Crystal; Functional; Remark; Result
non-crystalline ZrO2-SrO (30 mol% SrO, balance ZrO2); r²SCAN+rVV10; a learned potential made the glass; "density 5.056 g/cm³; Young's modulus 101 GPa; mean coordination of the cations 6.37; mean bond length 2.268 Å; formation energy -3.58 eV/atom"
amorphous As16Ga10Te74; r²SCAN+rVV10; a learned potential made the glass; "density 5.529 g/cm³; Young's modulus 20.8 GPa; mean coordination 2.59; mean bond length 2.715 Å; formation energy 0.0143 eV/atom"
amorphous Co82Y18; DFT (r2SCAN); a learned potential made the glass; "density 7.517 g/cm³; mean coordination 12.1; mean bond length 2.697 Å; formation energy 0.0198 eV/atom"
amorphous Hf50Y50 oxynitride with 46% N; DFT (r2SCAN); a learned potential made the glass; static dielectric constant 23.1
non-crystalline SnO2-ZnO-Ga2O3 (39.1 mol% ZnO and 14.9 mol% Ga2O3, balance SnO2); r²SCAN with HSE06's shift; a learned potential made the glass; refractive index at 633 nm 2.030
non-crystalline SiO2-La2O3 (31.6 mol% La2O3, balance SiO2); DFT (r2SCAN); a learned potential made the glass; calculated gap with tail states 4.41 eV
non-crystalline Si0.91H0.09 (2.226 g/cc); r²SCAN with HSE06's shift; "a learned potential made the glass; this method failed a lab check: refractive index"; refractive index at 633 nm 4.138
amorphous Zn54In46 oxide; r²SCAN with HSE06's shift; a learned potential made the glass; refractive index at 633 nm 2.177
amorphous Si52Sr39Mg9 oxide; r²SCAN with HSE06's shift; a learned potential made the glass; "calculated Tauc gap 6.04 eV; refractive index at 633 nm 1.630"
amorphous Hf54Al28Si18 oxynitride with 14% N; DFT (r2SCAN); a learned potential made the glass; static dielectric constant 13.5
amorphous Ge44Se34Te22; r²SCAN+rVV10; a learned potential made the glass; "density 4.976 g/cm³; Young's modulus 26.1 GPa; mean coordination 2.86; mean bond length 2.539 Å; formation energy -0.0727 eV/atom"
non-crystalline Zn0.62In0.24Ga0.14O1.19; DFT (r2SCAN); a learned potential made the glass; static dielectric constant 13.6
non-crystalline TiO2-Nb2O5-SiO2 (32.7 mol% SiO2 and 17 mol% Nb2O5, balance TiO2); r²SCAN with HSE06's shift; a learned potential made the glass; "calculated Tauc gap 4.27 eV; refractive index at 633 nm 2.065"
amorphous Ta45Ti29Zr26 oxide; r²SCAN+rVV10; a learned potential made the glass; "density 6.271 g/cm³; Young's modulus 110 GPa; mean coordination of the cations 5.90; mean bond length 2.011 Å; formation energy -3.25 eV/atom"
non-crystalline Hf0.77Al0.18Si0.05O1.91; r²SCAN+rVV10; a learned potential made the glass; "density 8.143 g/cm³; Young's modulus 150 GPa; mean coordination of the cations 5.96; mean bond length 2.047 Å; formation energy -3.59 eV/atom"
amorphous Ta32Ti31Al27Si10 oxide; DFT (r2SCAN); a learned potential made the glass; static dielectric constant 16.1
non-crystalline Si0.58N0.42 (2.717 g/cc); DFT (r2SCAN); a learned potential made the glass; static dielectric constant 11.1
non-crystalline Zr0.42Hf0.32Si0.26O2; r²SCAN+rVV10; a learned potential made the glass; "density 5.868 g/cm³; Young's modulus 115 GPa; mean coordination of the cations 5.72; mean bond length 2.033 Å; formation energy -3.47 eV/atom"
non-crystalline In0.4Sn0.4Ga0.2O1.7; r²SCAN+rVV10; a learned potential made the glass; "density 6.440 g/cm³; Young's modulus 113 GPa; mean coordination of the cations 5.54; mean bond length 2.072 Å; formation energy -1.80 eV/atom"
non-crystalline La2O3-Ta2O5-Al2O3 (35 mol% Ta2O5 and 25 mol% Al2O3, balance La2O3); DFT (r2SCAN); a learned potential made the glass; static dielectric constant 19.5
amorphous As15Ge9Te56S20; r²SCAN with HSE06's shift; "a learned potential made the glass; this method failed a lab check: Tauc gap, between like materials"; calculated Tauc gap 0.774 eV
amorphous Al50Si26La24 oxide; a learned potential; -; "density 3.709 g/cm³; number density 73.28 atoms/nm³; mean coordination of the cations 4.899"
non-crystalline Al0.8Ba0.1Ti0.1O1.5; r²SCAN with HSE06's shift; a learned potential made the glass; "calculated Tauc gap 4.23 eV; refractive index at 633 nm 1.752"
non-crystalline Si0.46C0.54 (2.572 g/cc); r²SCAN+rVV10; a learned potential made the glass; "Young's modulus 246 GPa; mean bond length 1.911 Å; formation energy 0.283 eV/atom; pressure -13 GPa"
non-crystalline Ge19Te81; r²SCAN with HSE06's shift; "a learned potential made the glass; this method failed a lab check: Tauc gap, between like materials"; calculated Tauc gap 0.554 eV
a-B30Fe56Ta14; DFT (r2SCAN); a learned potential made the glass; "density 9.279 g/cm³; mean coordination 11.7; mean bond length 2.469 Å; formation energy -0.0499 eV/atom"
amorphous Si57C43 at 2.411 g/cm³; r²SCAN+rVV10; a learned potential made the glass; "Young's modulus 182 GPa; mean bond length 1.992 Å; formation energy 0.301 eV/atom; pressure -7.2 GPa"
amorphous Zn64Al31In5 oxide; r²SCAN with HSE06's shift; a learned potential made the glass; refractive index at 633 nm 1.881
non-crystalline As43Se57; DFT (r2SCAN); a learned potential made the glass; static dielectric constant 12.4
non-crystalline Ga14Ge29Te57; DFT (r2SCAN); a learned potential made the glass; static dielectric constant 23.5
non-crystalline Al2O3-doped SiO2 (17.6 mol% Al2O3); r²SCAN with HSE06's shift; a learned potential made the glass; "calculated Tauc gap 6.64 eV; refractive index at 633 nm 1.517"
non-crystalline Zn0.55Ga0.38In0.07O1.225; DFT (r2SCAN); a learned potential made the glass; static dielectric constant 12.7